First-principles data

Compound	System	Theory	Remark	Change in electron Schottky barrier height on polarization reversal (P away from minus toward the electrode) [eV]
shorted metal-ferroelectric-metal structure of Pca2_1 ZrO2(001) with Mo(110) as top and bottom electrodes	8 cation planes thick, bcc Mo strained to fit the film, abrupt single-domain model, polarization counted from cubic fluorite, with 1 O removed for each outermost cation at its top interface, at the bottom electrode	LDA on r2SCAN+rVV10 geometries	the same calculation in r2SCAN+rVV10 missed its lab check; a band edge may be pinned at the Fermi level; includes any change in the interface's bonding	-0.09
shorted metal-ferroelectric-metal structure of Pca2_1 Hf0.5Zr0.5O2(001) with W(110) as top and bottom electrodes	8 cation planes thick, ordered alloy, bcc W strained to fit the film, abrupt single-domain model, polarization counted from cubic fluorite, with Ru in place of the metal of the electrode's first plane at its top interface, at the bottom electrode	PBEsol on r2SCAN+rVV10 geometries	the same calculation in r2SCAN+rVV10 missed its lab check; an electrode reconstructed; includes any change in the interface's bonding	-0.40
shorted metal-ferroelectric-metal structure of Pca2_1 Hf0.5Zr0.5O2(001) with Mo(110) as top and bottom electrodes	8 cation planes thick, ordered alloy, bcc Mo strained to fit the film, abrupt single-domain model, polarization counted from cubic fluorite, with Y in place of all the outermost cations and 1/2 O removed for each outermost cation at its top interface, at the bottom electrode	PBEsol on r2SCAN+rVV10 geometries	the same calculation in r2SCAN+rVV10 missed its lab check; includes any change in the interface's bonding	0.07
short-circuited Pt(111)/wurtzite Al0.67Sc0.33N(0001)/Pt(111) capacitor	8 cation planes thick, ordered alloy with zigzag chains of the rarer cation, fcc Pt strained to fit the film, abrupt single-domain model, with Ta in place of the metal of the electrode's first plane at its top interface, at the bottom electrode	TASK on r2SCAN+rVV10 geometries	the same calculation in r2SCAN+rVV10 missed its lab check; an electrode reconstructed; includes any change in the interface's bonding	-0.40